Computed values

At the GGA-PBEsol level, neutral V(Nb) (site 1 of 4) in orthorhombic N5Nb7Ta (space group Amm2, #38) (26-atom supercell) shows an average DOS within approximately ±0.4 eV of the Fermi level of 0.525 states/eV per atom.
At the GGA-PBEsol level, orthorhombic Br2Cl2Cs2I2Ta (space group Fmmm, #69) (remark: doubtful: a missing or small moment may come from starting with too little spin, or none) shows an average DOS within approximately ±0.4 eV of the Fermi level of 0.749 states/eV per atom.